crystal  case  method  avg. bond length (stretching bonds) [angstrom]
(101)-oriented alpha-cristobalite SiO2 with 4.9 Q3 Si-OH surface sites per nm²  band of the O-H stretch of OH bonded to Hf (the highest in wavenumber of 3 such; one mode per cell) at the reacting site before the step Hf-O-H* + Ti(OMe)4 → Hf-O-Ti(OMe)3* + MeOH (earlier: HfCl4 binds at O-H and loses Cl as HCl, then H2O replaces the grafted group's Cl with OH, releasing HCl (three times)), cell area 1.6 nm²  rev-vdW-DF2  0.964